Relaxed structures from a DFT study of one Nb atom on free-standing pristine monolayer 1T-PtSe2

They can include metastable forms and reference structures, such as a clean host or a free molecule. Learned potentials proposed many of the starting structures, and made any amorphous part.

A slab (16 Pt and 32 Se atoms), relaxed in r2SCAN+rVV10:
48
Lattice="14.737 0 0 -7.3685 12.7626 0 0 0 17" pbc="T T F"
Pt -0.909 1.588 7.043
Se 1.125 2.779 6.984
Se 11.787 2.767 6.993
Se 6.445 11.994 6.985
Se 4.599 2.668 7.197
Se 8.309 2.667 7.2
Se -0.918 5.83 7.208
Se 2.769 5.834 7.202
Se 6.451 5.847 7.228
Se 10.134 5.829 7.2
Se -2.758 9.039 7.219
Se 0.923 9.039 7.221
Se 4.621 9.043 7.202
Se 8.278 9.041 7.197
Se -4.616 12.237 7.202
Se -0.918 12.227 7.219
Se 2.782 12.237 7.209
Pt 2.733 1.594 8.537
Pt 6.452 1.591 8.537
Pt 10.171 1.592 8.546
Pt -2.741 4.754 8.546
Pt 0.907 4.756 8.546
Pt 4.602 4.78 8.548
Pt 8.299 4.78 8.548
Pt -4.6 7.975 8.537
Pt -0.919 7.963 8.542
Pt 2.764 7.976 8.541
Pt 6.451 7.982 8.548
Pt -6.461 11.194 8.537
Pt -2.771 11.172 8.54
Pt 0.934 11.172 8.542
Pt 4.624 11.194 8.546
Se 4.582 0.536 9.864
Se 8.314 0.534 9.867
Se 2.751 3.71 9.87
Se 6.451 3.713 9.865
Se 10.151 3.711 9.873
Se -2.753 6.891 9.867
Se 0.915 6.89 9.87
Se 4.603 6.914 9.867
Se 8.299 6.915 9.865
Se -4.62 10.122 9.864
Se -0.919 10.102 9.868
Se 2.779 10.12 9.87
Se 6.452 10.121 9.87
Se 1.165 0.391 10.005
Se 11.734 0.389 10.016
Se -0.917 4.001 10.015
